Simulation summary

| Crystal | Space group | Case | Functional | Remark | Result |
|---|---|---|---|---|---|
| elementary step SiF2I2* → SiFI2* + F* at the Co/Si-terminated (110) surface of CoSi2 | - | - | optB88-vdW//rev-vdW-DF2 | not checked against measurements | reaction energy (each species adsorbed separately) -0.74 eV |
| AlRh | Pm-3m, No. 221 | point defect Ta_Al | PBEsol on r2SCAN geometries | not checked against measurements; may not be converged with the cell's size | solution energy (against bulk Ta and bulk Al) 1.88 eV |
| amorphous multicomponent oxide with In, Ga and Zn cations in a mole ratio of 4:1:1 | - | Zn atom (bonded to 4 O at 1.90 to 2.06 Å), undefected host, quenched structure no. 5 | r²SCAN | such values missed their lab check; a learned potential made the glass | quadrupole coupling C_Q of ⁶⁷Zn -22.4 MHz; field-gradient asymmetry η 0.55 |
| aqueous [Hf(C2H3O2)2(H2O)4]²⁺ | - | dodecahedral, singlet, ligand bound by 4 carboxyl O; ligand, in any protonation state: acetate | B3LYP-D4/C-PCM with 12 explicit outer waters | - | mean bond length from Hf to the ligand's carboxyl O 2.270 Å; mean bond length from Hf to water 2.172 Å; number of hydrogen bonds donated to the outer waters 8; number of hydrogen bonds accepted from the outer waters 2 |
| hydroxylated (0001) slab of wurtzite ZnO (bridging OH: 5.6 nm⁻²) | - | surface Zn atom (bonded to 4 O; 1.3 Å below the adsorbate-free surface's top heavy atom) beside the adsorbed product of the step OH* + N2H4 → NHNH2* + H2O, adsorbed at an areal density of 0.92/nm² | PBEsol ΔSCF on r2SCAN+rVV10 geometries | the slab has an unscreened polarization field; the slab's own field lowers the top's lines by roughly 0.2 eV against the substrate's; the product may have lower forms | core-level Zn 2p3/2 binding-energy shift (relative to the substrate's own line) 0.61 eV |
| amorphous ternary oxide containing indium and gallium in a mole ratio of 2 to 1 | - | 11 O atoms (those within 4 Å of the defect) at an O vacancy (charge 0; the missing O was bonded to 2 In and 2 Ga; nearest metals Ga at 1.6 Å, Ga at 1.7 Å, In at 2.6 Å, In at 2.8 Å and Ga at 3.4 Å) | r²SCAN | not checked against measurements; a learned potential made the glass; includes a lasting rearrangement of the glass | mean initial-state O 1s binding-energy shift (relative to the same atoms without the defect) 0.01 eV |
| gaseous TaCl4(OiPr) | - | name: tetrachloro(isopropoxo)tantalum | G0W0@ωB97X-D3(BJ)//ωB97X-D3(BJ) | not checked against measurements | binding energy of occupied level 13 (counted from the highest, with levels of like energy grouped) 14.6 eV; binding energy of occupied level 14 (counted from the highest, with levels of like energy grouped) 15.9 eV; binding energy of occupied level 15 (counted from the highest, with levels of like energy grouped) 16.5 eV; binding energy of occupied level 16 (counted from the highest, with levels of like energy grouped) 17.7 eV; binding energy of occupied level 17 (counted from the highest, with levels of like energy grouped) 20.4 eV; binding energy of occupied level 18 (counted from the highest, with levels of like energy grouped) 23.4 eV |
| one cadmium atom on an unsupported 1T-phase TiS2 monolayer with one sulfur vacancy on the upper side | - | - | RPBE on r2SCAN+rVV10 geometries | the same calculation in r2SCAN+rVV10 missed its lab check | binding energy (at its deepest site, against the free atom, positive if bound) 0.25 eV; energy relative to the free atom (at the transition state for passing through) 2.01 eV; energy relative to an adatom on the pristine sheet (at its deepest site) -0.38 eV; energy relative to an adatom on the pristine sheet (at the transition state for passing through) 1.87 eV |